Simulation summary

methylated amorphous SiO₂ with 2.8 × 10¹⁴ Si-CH₃/cm² and 1.4 × 10¹⁴ OH/cm² (SiOCH model), bis(ethylcyclopentadienyl)ruthenium adsorbed on a full inhibitor layer of (dimethylamino)trimethylsilane (bound by SiMe3(NMe2) + H* → SiC3H9* + C2H7N; 0.7 per nm²), 1.45 nm² surface unit cell, gas-phase pressure of 10 Pa | transition-state theory on r²SCAN+rVV10 (remark: not checked against measurements; one patch of a glass that a learned potential made; the slab may have a lower form; with estimated vibrations) | log10 of the equilibrium fractional coverage of the molecular (non-dissociated) precursor state at 250 °C, ignoring its reactions: -8.2
W(110) (clean surface), HfCl4 adsorbed on a full inhibitor layer of 1,3-diisopropylimidazol-2-ylidene (bound by IiPr → C9H15N2* + ½ H2; 1.3 per nm²), less one molecule per cell,, 1.48 nm² surface unit cell, gas-phase pressure of 10 Pa | transition-state theory on rev-vdW-DF2//r²SCAN+rVV10 (remark: not checked against measurements; with estimated vibrations) | log10 of the equilibrium fractional coverage of the molecular (non-dissociated) precursor state at 250 °C, ignoring its reactions: 0.0
β-Si₃N₄(0001) surface with OH and NH densities of 6.0 and 6.0 nm⁻², respectively, dicarbonyl(cyclopentadienyl)(ethyl)ruthenium adsorbed, 1.50 nm² surface unit cell, gas-phase pressure of 10 Pa | transition-state theory on optB88-vdW//r²SCAN+rVV10 (remark: not checked against measurements; the slab has a lower form) | log10 of the equilibrium fractional coverage of the molecular (non-dissociated) precursor state at 250 °C, ignoring its reactions: -6.6
amorphous Al2O3 with 7.2 OH per nm², Mo(CO)6 adsorbed on a full inhibitor layer of hexanethiol (bound by HexSH + OH* → C6H13S* + H2O; 4.5 per nm²), less one molecule per cell,, 1.11 nm² cell, gas at 10 Pa | transition-state theory on ωB97M-V//r²SCAN+rVV10 (remark: not checked against measurements; one patch of a glass that a learned potential made; the slab has a lower form; with estimated vibrations) | log10 of the equilibrium fractional coverage of the molecular (non-dissociated) precursor state at 250 °C, ignoring its reactions: -7.7
Ru(0001) (clean surface), (1,3-cyclohexadiene)(p-cymene)ruthenium adsorbed on a full inhibitor layer of bis(dimethylamino)dimethylsilane (bound by SiMe2(NMe2)2 → SiC6H17N2* + ½ H2; 1.9 per nm²), less one molecule per cell,, 1.57 nm² surface unit cell, gas-phase pressure of 10 Pa | transition-state theory on r²SCAN+rVV10 (remark: not checked against measurements; it binds more strongly between the inhibitors; rates may be too high at low temperature; with estimated vibrations) | log10 of the equilibrium fractional coverage of the molecular (non-dissociated) precursor state at 250 °C, ignoring its reactions: -2.1
Cu(111) (clean surface), HfCl4 adsorbed on a full inhibitor layer of 1-octanethiol (bound by OctSH → C8H17S* + ½ H2; 6.1 per nm²), 1.48 nm² surface unit cell, gas-phase pressure of 10 Pa | transition-state theory on optB88-vdW//r²SCAN+rVV10 (remark: not checked against measurements; with estimated vibrations) | log10 of the equilibrium fractional coverage of the molecular (non-dissociated) precursor state at 250 °C, ignoring its reactions: -9.1
amorphous HfO₂ film surface with an areal OH density of 6.7/nm², HCOOH adsorbed, 1.19 nm² surface unit cell, gas-phase pressure of 10 Pa | transition-state theory on rev-vdW-DF2//r²SCAN+rVV10 (remark: not checked against measurements; one patch of a glass that a learned potential made) | log10 of the equilibrium fractional coverage of the molecular (non-dissociated) precursor state at 250 °C, ignoring its reactions: -3.0
bare Mo(110), MoOCl4 adsorbed on a full inhibitor layer of trimethoxy(propyl)silane (bound by Si(nPr)(OMe)3 → SiC5H13O2* + CH2O* + ½ H2; 2.0 per nm²), 1.54 nm² cell, gas at 10 Pa | transition-state theory on r²SCAN+rVV10 (remark: not checked against measurements; with estimated vibrations) | log10 of the equilibrium fractional coverage of the molecular (non-dissociated) precursor state at 400 °C, ignoring its reactions: 0.0
clean TiN(100) surface, HfCl4 adsorbed on a full inhibitor layer of butanal (bound by butanal → C4H7O* + ½ H2; 5.6 per nm²), 1.78 nm² surface unit cell, gas-phase pressure of 10 Pa | transition-state theory on rev-vdW-DF2//r²SCAN+rVV10 (remark: not checked against measurements; its electronic state is in doubt; with estimated vibrations) | log10 of the equilibrium fractional coverage of the molecular (non-dissociated) precursor state at 250 °C, ignoring its reactions: -10.0
amorphous TiO₂ film surface with an areal OH density of 4.1/nm², tetrakis(dimethylamido)titanium adsorbed on a full inhibitor layer of acetic acid (bound by AcOH + OH* → C2H3O2* + H2O; 4.1 per nm²), less one molecule per cell,, 1.46 nm² surface unit cell, gas-phase pressure of 10 Pa | transition-state theory on optB88-vdW//r²SCAN+rVV10 (remark: not checked against measurements; one patch of a glass that a learned potential made; with estimated vibrations) | log10 of the equilibrium fractional coverage of the molecular (non-dissociated) precursor state at 250 °C, ignoring its reactions: -5.2